Computed values

According to r2SCAN, W-site Ti at the commensurate tetragonal WSi2(110)/TiN(111) heterointerface, N-terminated on the TiN side (one solute atom per 0.71 nm², matched at 4:9 surface cells, rotated by 0.2°, TiN strained by 1.2% and 0.4%) (remark: not checked against measurements; an idealized interface, with no sites tried inside the TiN; the fracture surfaces are metastable) has a free-surface segregation energy from a substitutional site in bulk WSi2 (negative if bound) (solute on the TiN fracture surface) of -3.89 eV.